Sc2AlN3 in P-3m1, +3% uniaxial strain along [1-100]; PBEsol; ΔE vs. the undeformed cell 10.05 meV atom⁻¹; tension-positive uniaxial stress 10.31 GPa
GeSc2SeTe3 in Imm2, no. 44, +4.5% biaxial strain parallel to (100), zero out-of-plane strain; MACE-MPA-0 (machine-learned potential); ΔE vs. the undeformed cell 28.38 meV atom⁻¹; mean in-plane stress σ∥ (positive = tensile) 3.119 GPa
RhRu9 in P-6m2, no. 187, (0001) biaxial strain, ε = -2%; PBEsol; average DOS within approximately ±0.2 eV of the Fermi level 0.791 states/eV per atom; ΔE vs. the undeformed cell 26.11 meV atom⁻¹; mean in-plane stress σ∥ (positive = tensile) -16.34 GPa
Al2BiSe4 in P4/nnc; MS2 (remark: doubtful: it includes the strain energy of another functional's geometry); enthalpy of formation -0.80 eV per atom
GeSe6Sn2 in P-31m, no. 162, (0001) biaxial strain, ε = -1.2%; LDA; ΔE vs. the undeformed cell 2.969 meV atom⁻¹; mean in-plane stress σ∥ (positive = tensile) -1.699 GPa
BrClInK in Amm2, no. 38; rev-vdW-DF2; cell volume per atom 31.3 Å3/atom
MgS2Sn in P4/mmm, no. 123; PBEsol; calculated density 4.116 g/cm3; average nearest-neighbor distance 2.750 Å; a 3.898 Å; c-axis length 5.500 Å; average distance from the Sn site to its 6 nearest neighbors 2.754 Å
rock-salt SnSe in Fm-3m; PBEsol; Hill-averaged shear modulus GH 32.52 GPa; polycrystalline Young's modulus (Hill) 81.78 GPa; elastic stiffness c11 145.5 GPa; elastic stiffness c12 11.50 GPa; elastic stiffness c44 19.13 GPa; Poisson's ratio (Hill) 0.257; vs experiment: SnSe (Pnma): Poisson's ratio = 0.37 (ultrasonic pulse echo); SnSe (α, Pnma): shear modulus = 16 GPa, Young's modulus = 39 GPa
ZrVN in Pmn21; MACE-MPA-0 (machine-learned potential); cell volume per atom 13.2 Å3/atom
Mo6SbTe8 in R-3, no. 148; r2SCAN; average DOS within approximately ±0.4 eV of the Fermi level 0.398 states/eV per atom
zinc-blende GaN in F-43m, +3% biaxial strain in the (110) plane, other dimensions held; r²SCAN+D4; directionally averaged hole effective mass (harmonic mean) 0.346 mₑ; ΔE vs. the undeformed cell 28.75 meV atom⁻¹; mean in-plane stress σ∥ (positive = tensile) 12.84 GPa; vs experiment: unstrained GaN (hexagonal, P63mc): hole mass = 0.6 m_e (298 K)
KTaO3 (potassium metatantalate) in Cmcm, no. 63; PBE (remark: without LO-TO splitting); maximum zone-center phonon frequency (no LO-TO splitting) 875 cm-1; vs experiment: KTaO3 (phase not stated): highest zone-centre phonon = 837 cm⁻¹ (12 K, LO4 mode, infrared)
AuSbSn8 in C222, no. 21, (001) biaxial strain, ε = -0.8%; PBE (remark: doubtful: the k-mesh, or the interpolation on it, may be too coarse); average DOS within approximately ±0.2 eV of the Fermi level 0.545 states/eV per atom
Co4Cu3 in P3m1, no. 156; PBEsol; average DOS within approximately ±0.4 eV of the Fermi level 0.801 states/eV per atom; DOS spin polarization near EF -49.15 %; largest local magnetic moment (spin contribution) 1.643 μB
AlInSb2 in R3m, no. 160; SCAN; electron effective mass 0.04 mₑ
O4TiV in P2_1/m, no. 11, -1% uniaxial strain parallel to [010]; MACE-MPA-0+D3(BJ) (machine-learned potential); cell volume per atom 16.6 Å3/atom
HfO8Zr3 in Immm, no. 71; r2SCAN; cell volume per atom 12.8 Å3/atom
Pt3SSe4Te, free-standing 2D crystal, uniaxial strain of -0.8% parallel to the shortest primitive vector; PBEsol (remark: doubtful); electron affinity χ 4.60 eV
silver subfluoride (Ag2F) in P-3m1, no. 164; WC; computed band gap 0.00 eV; vs experiment: band gap = 0 eV (hexagonal, a metal, no gap)
MoS4W, free-standing 2D crystal, +1.5% in-plane uniaxial strain perpendicular to the shortest lattice vector; LAK; electron affinity χ 4.29 eV
HfZr3C2N2 in Cm, +1.5% biaxial strain in the (100) plane; PBEsol; average DOS within approximately ±0.2 eV of the Fermi level 0.266 states/eV per atom
CdO4Sc2 in Fd-3m, no. 227; LDA; electron effective mass 0.35 mₑ
HfN3Ti2 in P-3m1, no. 164; r2SCAN; cell volume per atom 10.2 Å3/atom
ZrO2 (zirconium(IV) oxide) in P4_2/nmc, no. 137, (110) biaxial strain, ε = -3%; PBE; computed smallest valence-to-conduction band gap at the same k-point 3.894 eV; vs experiment: ZrO2 (tetragonal, P42/nmc): smallest direct gap = 5.87 eV (film, nanostructure, 5 nm layers in Al2O3 nanolaminate, Al2O3 absorption subtracted, optical transmission and reflection)